Computed values

Crystal & Symmetry & System & Functional & Remark & N↑ − N↓ in the atom's Voronoi cell [electrons] \\
\hline
diamond cubic Si & Fd-3m & Au on Si's site next to interstitial F, charge -1, spin 1/2, about Cs symmetry, nucleus: Si with 4 Si at 2.34 to 2.36 Å, 7.75 Å from the atom with the most spin, mean of 2 alike & r²SCAN on HSE06 geometries & sensitive to the k-mesh & 0.019 \\